Calculated properties

* C11H11N3O3 (space group P2_1): r2SCAN+rVV10 formation enthalpy -0.15 eV/atom
* Pd3PtAu6 (space group P2_1/m): r2SCAN formation enthalpy -0.07 eV/atom
* CdFe2Br8 (space group C2/m): r2SCAN+U+rVV10 formation enthalpy -0.71 eV/atom
* La6Bi2Sb3Te (space group C2/m): r2SCAN+rVV10 formation enthalpy -1.53 eV/atom
* BaPtSi2 (space group Pmmn): r2SCAN formation enthalpy -0.80 eV/atom
* Ca2BN2Cl (space group R-3m): r2SCAN formation enthalpy -1.75 eV/atom
* C30H22Br8Cd2N4O12 (space group P-1): r2SCAN+rVV10 formation enthalpy -0.34 eV/atom
* RbOs2O8 (space group P-1): r2SCAN+rVV10 formation enthalpy -1.23 eV/atom
* Pd4AuSe (space group C2/c): r2SCAN formation enthalpy -0.09 eV/atom
* Hf5TiRu4 (space group P4/mmm): r2SCAN formation enthalpy -0.68 eV/atom
* Ti5WC5 (space group C2/m): r2SCAN formation enthalpy -0.82 eV/atom
* La2NiCuCd4 (space group Amm2): r2SCAN formation enthalpy -0.34 eV/atom